Simulation summary

[transition-state theory on optB88-vdW//r2SCAN+rVV10] clean W(110), reaction Hf(NMe2)4 → C8H23HfN4* + H* (by C-H scission; Hf(NMe2)4 = tetrakis(dimethylamido)hafnium) at a full inhibitor layer of phenol (bound by phenol → C6H5O* + ½ H2; 2.7 per nm²), less one molecule per cell,, 1.48 nm² periodic slab, gas held at 10 Pa (remark: not checked against measurements; an unconfirmed saddle; assumes that the H is carried off; its electronic state is in doubt; with estimated vibrations): log10 of the net rate per site in s⁻¹ at 150 °C, for this reaction in the absence of competing ones = -0.3, log10 of the net rate per site in s⁻¹ at 250 °C, for this reaction in the absence of competing ones = -1.6, log10 of the net rate per site in s⁻¹ at 350 °C, for this reaction in the absence of competing ones = -2.4
[transition-state theory on HSE06-D3(BJ)//r2SCAN+rVV10] α-cristobalite SiO2(101) with 4.9 Cl per nm², reaction Cl* + Hf(MeCp)2Me(OMe) → OMe* + Hf(MeCp)2MeCl (Hf(MeCp)2Me(OMe) = methoxo(methyl)bis(methylcyclopentadienyl)hafnium), 1.63 nm² cell, gas at 10 Pa (remark: r2SCAN+rVV10 missed its lab check on sticking probabilities; a higher saddle may lie on the way; an unconfirmed saddle; from a constrained structure, not a true saddle): log10 of the net rate per site in s⁻¹ at 150 °C, for this reaction in the absence of competing ones = -7.7, log10 of the net rate per site in s⁻¹ at 250 °C, for this reaction in the absence of competing ones = -7.0, log10 of the net rate per site in s⁻¹ at 350 °C, for this reaction in the absence of competing ones = -6.6, log10 of the net rate per site in s⁻¹ at 450 °C, for this reaction in the absence of competing ones = -6.2
[transition-state theory on optB88-vdW//r2SCAN+rVV10] amorphous HfO₂ surface bearing 6.7 OH groups per nm², reaction HfCl4 → HfCl3* + Cl* at a full inhibitor layer of FC6H4NH2 (bound by FC6H4NH2 + OH* → C6H5NF* + H2O; 3.3 per nm²), 1.19 nm² periodic slab, gas held at 10 Pa (remark: not checked against measurements; from a constrained structure, not a true saddle; one patch of a glass that a learned potential made; the top may be a constrained point on the way into the layer; the top of the way in, as none of the reaction's own was located; with estimated vibrations): log10 of the net rate per site in s⁻¹ at 150 °C, for this reaction in the absence of competing ones = -3.2, log10 of the net rate per site in s⁻¹ at 250 °C, for this reaction in the absence of competing ones = -2.7, log10 of the net rate per site in s⁻¹ at 350 °C, for this reaction in the absence of competing ones = -2.6
[transition-state theory on r2SCAN+rVV10] clean Cu(111), reaction Hf(NMe2)4 → C8H23HfN4* + H* (by C-H scission; Hf(NMe2)4 = tetrakis(dimethylamido)hafnium) at a full inhibitor layer of isopropanol (bound by iPrOH → C3H7O* + ½ H2; 3.4 per nm²), 1.48 nm² periodic slab, gas held at 10 Pa (remark: not checked against measurements; assumes that the H is carried off; with estimated vibrations): log10 of the net rate per site in s⁻¹ at 150 °C, for this reaction in the absence of competing ones = -13.2, log10 of the net rate per site in s⁻¹ at 250 °C, for this reaction in the absence of competing ones = -11.7, log10 of the net rate per site in s⁻¹ at 350 °C, for this reaction in the absence of competing ones = -10.7
[transition-state theory on r2SCAN+rVV10] pristine TiN(100), reaction [CH3O3S]* + MoCl5 → Cl* + [CH3O3S]MoCl4* at a full inhibitor layer of methanesulfonic acid (bound by MeSO3H → CH3SO3* + ½ H2; 5.6 per nm²), less one molecule per cell,, 1.78 nm² periodic slab, gas held at 10 Pa (remark: not checked against measurements; each molecule is taken to wait as the bound ion; from a constrained structure, not a true saddle; the adsorbed precursor is ionized, so this holds only at about one per cell; the final products' energy is unknown; with estimated vibrations): log10 of the net rate per site in s⁻¹ at 250 °C, for this reaction in the absence of competing ones = -29.1, log10 of the net rate per site in s⁻¹ at 400 °C, for this reaction in the absence of competing ones = -21.9, log10 of the net rate per site in s⁻¹ at 550 °C, for this reaction in the absence of competing ones = -18.3
[transition-state theory on r2SCAN+rVV10] clean Ru(0001), reaction Ru(EtCp)2 → C14H17Ru* + H* (by C-H scission; Ru(EtCp)2 = bis(ethylcyclopentadienyl)ruthenium) at a full inhibitor layer of octylphosphonic acid (bound by OctPO3H2 → PC8H18O3* + ½ H2; 5.7 per nm²), less one molecule per cell,, 1.57 nm² periodic slab, gas held at 10 Pa (remark: not checked against measurements; from a constrained structure, not a true saddle; the final products' energy is unknown; the reference layer relaxed to a lower form; with estimated vibrations): log10 of the net rate per site in s⁻¹ at 150 °C, for this reaction in the absence of competing ones = -31.3, log10 of the net rate per site in s⁻¹ at 250 °C, for this reaction in the absence of competing ones = -25.6, log10 of the net rate per site in s⁻¹ at 350 °C, for this reaction in the absence of competing ones = -21.7